Calculated properties

Task: estimate the MS2 result for CuInSnSe4 in Imma, orthorhombic.
Answer: ΔEf -0.4 eV/atom

Task: estimate the GGA-PBEsol result for Pd6NiAu in P4/mmm (spins ferromagnetic).
Answer: ΔEf 0.0 eV/atom

Q: What does PET-OMat-S (machine-learned potential) give for Pb2CdSnTe4 in Cmme, orthorhombic?
A: The ΔEf is -0.3 eV/atom.

Q: What does r2SCAN meta-GGA give for Ba2YLuAu2Te6 in C2/m (remark: doubtful: it includes the strain energy of another functional's geometry)?
A: The ΔEf is -1.4 eV/atom.

Task: estimate the GGA-PBEsol result for Fe4CoCu3B4 in Amm2.
Answer: ΔEf -0.2 eV/atom

Q: What does MS-PBEl give for Pb4ZnSeTe4 in Cm, monoclinic (remark: doubtful: it includes the strain energy of another functional's geometry)?
A: The ΔEf is -0.3 eV/atom.

Task: estimate the BEEF-vdW result for TaAu5 in P-62m, hexagonal.
Answer: ΔEf 0.0 eV/atom

Task: estimate the PET-MAD-S 1.6 (machine-learned potential) result for Ga6AsBi5 in C222, orthorhombic.
Answer: ΔEf -0.1 eV/atom

Task: estimate the MS1 result for Co3Al2Si in P-3m1, trigonal (remark: doubtful: it includes the strain energy of another functional's geometry).
Answer: ΔEf -0.6 eV/atom

Q: What does SCAN give for TaW2Sn in Ama2, orthorhombic (remark: doubtful: it includes the strain energy of another functional's geometry)?
A: The ΔEf is 0.2 eV/atom.

Task: estimate the SevenNet-0 (machine-learned potential) result for W2CoCuAl4 in R-3m, rhombohedral.
Answer: ΔEf -0.1 eV/atom

Q: What does GGA-PBEsol give for MgYRh2Ge2 in P-3m1, trigonal?
A: The ΔEf is -0.8 eV/atom.

Q: What does GGA-PBEsol give for Ba2BiSbO6 in C2/m?
A: The ΔEf is -2.2 eV/atom.

Experimentally, RhSi (P213) has a formation enthalpy of -0.63312 eV/atom.
Task: estimate the TPSS result for rhodium monosilicide in C2/m, monoclinic (remark: doubtful: it includes the strain energy of another functional's geometry).
Answer: ΔEf -0.8 eV/atom

Q: What does DFT-LDA give for Cd4Sn2S3Se3 in Cm (remark: doubtful: it includes the strain energy of another functional's geometry)?
A: The ΔEf is -0.5 eV/atom.

Q: What does HSE06 hybrid DFT give for La4Sc2O in I4/mmm, tetragonal?
A: The ΔEf is -0.6 eV/atom.

Task: estimate the GGA-PBEsol result for Ru3AlCo3 in R3m, rhombohedral (remark: not the ground state).
Answer: ΔEf 0.1 eV/atom

Q: What does HSE06 hybrid DFT give for Cs2HfClBr5 in I4mm, tetragonal?
A: The ΔEf is -1.9 eV/atom.

Task: estimate the PET-OMat-S (machine-learned potential) result for YFeNi4 in F-43m, cubic.
Answer: ΔEf -0.2 eV/atom

Q: What does r2SCAN meta-GGA give for LiCaLuF6 in P3, trigonal?
A: The ΔEf is -4.1 eV/atom.

Q: What does SevenNet-l3i5+D3(BJ) (machine-learned potential) give for ScTaN2O in P4mm, tetragonal?
A: The ΔEf is -1.8 eV/atom.

Task: estimate the r²SCAN+SOC result for LaLi5 in F-43m, cubic.
Answer: ΔEf 0.1 eV/atom

Task: estimate the rev-vdW-DF2 result for FeNiSe in P-3m1, trigonal.
Answer: ΔEf -0.1 eV/atom

Q: What does MACE-MPA-0 (machine-learned potential) give for In3BiTe2 in I4/mmm, tetragonal?
A: The ΔEf is -0.2 eV/atom.

Q: What does HSE06 hybrid DFT give for LaCdIn in P6_3mc, hexagonal (remark: doubtful: it includes the strain energy of another functional's geometry)?
A: The ΔEf is -0.6 eV/atom.

Q: What does DFT-LDA give for Sn3Si in Imm2, orthorhombic?
A: The ΔEf is 0.1 eV/atom.

Q: What does r2SCAN meta-GGA give for NiInSn in F-43m, cubic?
A: The ΔEf is -0.2 eV/atom.

Q: What does DFT-LDA give for Pb6SnSSe6 in R3m, rhombohedral (remark: doubtful: it includes the strain energy of another functional's geometry)?
A: The ΔEf is -0.5 eV/atom.

Q: What does r2SCAN meta-GGA give for SnSi3Se8 in C2?
A: The ΔEf is -0.5 eV/atom.

Q: What does RPA@r²SCAN give for Co2ZrSi2 in I4/mmm?
A: The ΔEf is -0.7 eV/atom.

Task: estimate the r2SCAN meta-GGA result for CuLi8 in I4/mmm, tetragonal.
Answer: ΔEf 0.0 eV/atom

Task: estimate the DFT-LDA result for ZrPt5Cu2 in I4/mmm, tetragonal.
Answer: ΔEf -0.6 eV/atom